Simulation summary

[DFT-PBE] ZrCoSi2 (P4/mmm, tetragonal) (remark: without LO-TO splitting): highest Γ-point phonon frequency = 376 cm-1
[DFT-PBE] PdCuSn8 (C222, orthorhombic) (remark: without LO-TO splitting): highest Γ-point phonon frequency = 153 cm-1
[DFT-PBEsol] wurtzite CdSe (P63mc), +1.5% biaxial strain in the (0001) plane (remark: without LO-TO splitting): highest Γ-point phonon frequency = 183 cm-1
[PET-OMAD-S (machine-learned potential)] Ga5N4Sb (I-4m2, tetragonal) (remark: without LO-TO splitting): highest Γ-point phonon frequency = 678 cm-1